Computed values

| formula | space group | case | functional | result |
|---|---|---|---|---|
| tetragonal Ac3Si6N11 | P-42_1m, no. 113 | substitutional B impurity at the Si site | r²SCAN, against HSE06's band edges | donor energy level below the bottom of the conduction band 3.35 eV; ionisation energy of the defect's deepest level with respect to the closer band edge 1.03 eV; ionisation energy EA of the boron acceptor measured from the valence-band edge 1.03 eV |
| tetragonal NaHf5Ge5Sb5 | P4/nmm, no. 129 | - | r²SCAN+rVV10 | mass per unit volume 9.40 g/cm3; E_compound − E_competing phases 31 meV per atom; cohesive energy 4.84 eV atom⁻¹; density of states at the Fermi energy 0.29 per eV per atom |